[r²SCAN] amorphous In-Ga-Zn oxide (In:Ga:Zn = 4:2:3), O atom (bonded to 1 Ga and 1 Zn; to 1 Ga and 2 Zn without the defect; 3.37 Å from the defect) at an O vacancy (charge 0; the missing O was bonded to 2 In and 2 Zn; nearest metals In at 2.1 Å, Zn at 2.1 Å, Zn at 2.6 Å, In at 3.2 Å and In at 3.5 Å) (remark: such values missed their lab check; a learned potential made the glass; it may ionize in a larger cell; includes a lasting rearrangement of the glass): ¹⁷O NMR quadrupolar coupling parameter C_Q = -4.14 MHz, quadrupolar asymmetry = 0.84
[LAK on r²SCAN geometries] amorphous InGaZnO_x (In/Ga/Zn molar ratio 5/1/3), O atom (bonded to 2 In and 1 Ga; 3.34 Å from the defect) at an O vacancy (charge 0; the missing O was bonded to 2 In and 2 Zn; nearest metals In at 1.4 Å, Zn at 1.8 Å, Zn at 2.6 Å, In at 2.6 Å and Zn at 3.1 Å) (remark: such values missed their lab check; a learned potential made the glass): ¹⁷O NMR quadrupolar coupling parameter C_Q = 5.45 MHz
[r²SCAN] amorphous Ga-Zn-O with Ga:Zn = 1:2, O atom (bonded to 4 Zn at 1.94 to 2.03 Å), melt-quench model no. 2, without defects (remark: such values missed their lab check; a learned potential made the glass): ¹⁷O NMR quadrupolar coupling parameter C_Q = -1.97 MHz, quadrupolar asymmetry = 0.74
[HSE06 on r²SCAN geometries] amorphous In-Zn oxide (In:Zn = 1:3), O atom (bonded to 3 Zn at 1.89 to 1.92 Å), defect-free, quenched sample 1 (remark: such values missed their lab check; a learned potential made the glass): ¹⁷O NMR quadrupolar coupling parameter C_Q = 4.04 MHz
[HSE06 on r²SCAN geometries] amorphous In-Zn oxide (In:Zn = 5:1), O atom (bonded to 3 In; 2.90 Å from the defect) at an O vacancy (charge +2; the missing O was bonded to 4 In; nearest metals In at 2.3 Å, In at 2.5 Å, In at 2.6 Å, In at 2.7 Å and Zn at 3.2 Å) (remark: such values missed their lab check; a learned potential made the glass): ¹⁷O NMR quadrupolar coupling parameter C_Q = 6.76 MHz
[r²SCAN] low-density a-InGaZnO4 (ρ = 5.24 g/cm³), O atom (bonded to 1 In, 1 Ga and 1 Zn; 2.57 Å from the defect) at interstitial H (charge -1; as a hydroxyl; nearest metals Zn at 2.5 Å, In at 2.7 Å, In at 2.7 Å, Zn at 3.1 Å and In at 3.3 Å) (remark: such values missed their lab check; a learned potential made the glass; it may ionize in a larger cell; metals trap two of the electrons, and in HSE06 such forms are almost never as stable as charge +1; includes a lasting rearrangement of the glass): ¹⁷O NMR quadrupolar coupling parameter C_Q = 4.05 MHz, quadrupolar asymmetry = 0.39
[r²SCAN] amorphous Ga-Zn-O with Ga:Zn = 1:5, O atom (bonded to 4 Zn at 1.88 to 2.14 Å), melt-quench model no. 1, without defects (remark: such values missed their lab check; a learned potential made the glass): ¹⁷O NMR quadrupolar coupling parameter C_Q = 2.43 MHz, quadrupolar asymmetry = 0.16
[HSE06 on r²SCAN geometries] amorphous InGaZnO_x (In/Ga/Zn molar ratio 1/1/4), O atom (bonded to 1 In, 1 Ga and 1 Zn at 1.81 to 2.34 Å), melt-quench model no. 4, without defects (remark: such values missed their lab check; a learned potential made the glass): ¹⁷O NMR quadrupolar coupling parameter C_Q = 4.91 MHz